When the (100) surface of Si16BC14N (Pmm2) is calculated with DFT (r2SCAN), the work function is 4.95 eV. When the (1 3 0) surface plane of Li3SnGe2 (Cmmm) is calculated with r²SCAN+rVV10, the work function is 3.06 eV. When the (3 3 1) surface plane of LiFeSi2 (Fm-3m) (ISPIN = 1) is calculated with DFT (r2SCAN), the work function is 3.39 eV. We ran DFT (r2SCAN) on the (331) surface of Rh2P (Fm-3m) and found that its work function is 4.68 eV. We ran DFT (r2SCAN) on the (10-11) surface plane of ScTaN2 (P63/mmc) and found that its work function is 3.45 eV. When the (1 2 0) surface plane of ErWB4 (Pbam) is calculated with DFT (r2SCAN), the work function is 3.94 eV. When the (2 2 1) surface plane of Ti3Sb (Pm-3n) is calculated with DFT (r2SCAN), the work function is 3.71 eV. When the (01-12) surface plane of TiW3 (R-3m) is calculated with DFT (r2SCAN), the work function is 4.04 eV.